DFT results

SrSi$_{2}$O$_{5}$ (space group No. 64); r2SCAN; electronic permittivity: 3.19; ionic permittivity: 9.22; refractive index: 1.79; birefringence: 0.042; reflectance below the gap: 0.080; electronic polarisability: 8.27 Å³ per formula unit
BaSr3Sb2O (space group I4mm), at 600 K; r2SCAN+rVV10; lattice thermal conductivity: 1.3 W/(m K); isotopically pure lattice thermal conductivity: 1.3 W/(m K); lattice thermal conductivity in 100 nm grains: 1.1 W/(m K); lattice thermal diffusivity: 1.0 mm²/s; isochoric heat capacity: 1.30 MJ/(m³ K); heat capacity weighted anharmonic linewidth percent of frequency: 5.4
Rb3As (space group P63/mmc); HSE06+SOC; undoped conductivity over relaxation time (300 K): 0.0023 ×10¹⁸ per Ω m s; undoped conductivity over relaxation time (600 K): 0.27 ×10¹⁸ per Ω m s; undoped conductivity over relaxation time (900 K): 1.5 ×10¹⁸ per Ω m s
Bi$_{2}$Co$_{2}$NbSc (space group No. 31), holes; r2SCAN+SOC (remark: The undoped crystal's own electrons and holes change the coefficient by 10 μV/K or more up to 10¹⁹ per cm³ at 900 K, and the second set's often at heavier doping and lower temperature too. Those values hang on the gap, and on giving electrons and holes the same relaxation time. HSE06 gives these bands a gap of 1.01 eV); Seebeck coefficient at 600 K (doping 1e+18 per cm³): 642 μV/K; Seebeck coefficient at 600 K (doping 1e+19 per cm³): 454 μV/K; Seebeck coefficient at 600 K (doping 1e+20 per cm³): 262 μV/K; Seebeck coefficient at 600 K (doping 1e+21 per cm³): 126 μV/K
Mg6Si2N (space group Fm-3m); r2SCAN; phonon energy below which half of the resistivity at 77 K lies: 21 meV
MnAs$_{2}$O$_{4}$ (space group No. 135); r2SCAN+U; rms displacement along one axis at 298 K (Mn): 0.096 Å; rms displacement along one axis at 298 K (As): 0.099 Å; rms displacement along one axis at 298 K (O): 0.115 Å
HfMoO4 (space group I41/amd); r2SCAN+U and HSE06 (remark: has imaginary modes); electronic permittivity: 5.61; refractive index: 2.37; birefringence: 0.029; reflectance below the gap: 0.165; electronic polarisability: 9.05 Å³ per formula unit; highest polar longitudinal frequency: 651 cm-1
Dy3SnC (space group Pm-3m); r2SCAN; plasma energy: 3.3 eV; root mean square Fermi speed: 0.49 ×10⁶ m/s; coupling weighted logarithmic mean phonon energy: 14 meV; coupling weighted root mean square phonon energy: 24 meV; lambda times mean square phonon energy: 170 meV²; phonon energy below which half of lambda lies: 12 meV
CsHg5Cl11 (space group C2/m); r2SCAN+rVV10; rms displacement at 298 K (Cl, a): 0.180 Å; rms displacement at 298 K (Cl, b): 0.179 Å; rms displacement at 298 K (Cl, c): 0.170 Å
Cu$_{4}$NbTi (space group No. 71); r2SCAN; plasma energy: 4.5 eV; root mean square Fermi speed: 0.50 ×10⁶ m/s; states of both spins at Fermi level: 0.41 per eV per atom; electron phonon coupling lambda: 0.34; transport electron phonon coupling: 0.41; phonon energy below which half of the transport coupling lies: 20 meV
CuErBaS$_{3}$ (space group No. 63); r2SCAN; highest polar longitudinal frequency: 315 cm-1
SnHgCuAgS$_{4}$ (space group No. 82); r2SCAN; nearest neighbours (Cu–S): 2.29 Å; nearest neighbours (Sn–S): 2.44 Å; nearest neighbours (Ag–S): 2.55 Å; nearest neighbours (Hg–S): 2.59 Å